First-principles data

HSE06 run on platinum germanide Pt2Ge (I4/mmm, no. 139) finished: DOS near EF (about ±0.4 eV) = 0.231 states/eV per atom
PET-OMAD-S (machine-learned potential) run on rubidium zinc indium arsenide RbZnInAs2 (C2/m, no. 12) finished: softest optical mode frequency at q = 0 (negative if unstable) = 30.78 cm^-1
r²SCAN run on RuNi3Si4 (R3) finished: DOS near EF (about ±0.4 eV) = 0.285 states/eV per atom
r²SCAN run on intermetallic MgAu8Ga2 (C2/m, no. 12), (001)-oriented surface, slab thickness = 12.4 Å (remark: doubtful: it includes the strain energy of another functional's geometry) finished: surface energy = 0.79 J m-2
PBEsol run on CdIn4P4Se (R3m, no. 160), (11-20)-oriented surface, slab thickness = 8.4 Å finished: calculated minimum direct band gap = 1.207 eV
HISS run on intermetallic Sc3PdGa2 (P4/mmm, no. 123) finished: calculated bandgap = 0.00 eV
r²SCAN run on Np2Pt2In (P4/mbm) (remark: doubtful: it includes the strain energy of another functional's geometry) finished: heat of formation = -0.90 eV/atom
HSEsol run on In5NAs3Sb (R3m, no. 160), Si_{Sb} defect, 1/4 substitution (remark: doubtful) finished: DOS near EF (about ±0.4 eV) = 0.089 states/eV per atom